Calculated properties

[PBEsol+DMFT] Cr2S3Se in P3m1, -0.5% biaxial strain in the (0001) plane: max. long-lived d moment (PM state) = 0.076 μ_B, largest instantaneous d-shell moment m_inst = 1.945 μ_B